Calculations on Ca2VO4 (I4/mmm) with LDA yield a density of electronic states g(E) within roughly 0.2 eV on either side of the Fermi level of 0.329 states/eV per atom, a DOS spin polarization near E_F of 71.75 % and a maximum spin magnetic moment on a single atom of 0.526 μB.

Calculations on TaMoPt4 (Pmmm) with PBEsol yield a formation enthalpy of -0.6 eV/atom.

Calculations on ScTiNi4Al2 (P4/mmm) with LDA yield a formation enthalpy of -0.7 eV/atom.

Calculations on MnIn (P4/mmm) with PBEsol yield a density of electronic states g(E) within roughly 0.4 eV on either side of the Fermi level of 0.666 states/eV per atom, a DOS spin polarization near E_F of -26.75 %, a largest normal-mode wavenumber at the simulation cell's Brillouin-zone center of 239.4 1/cm and a maximum spin magnetic moment on a single atom of 2.890 μB.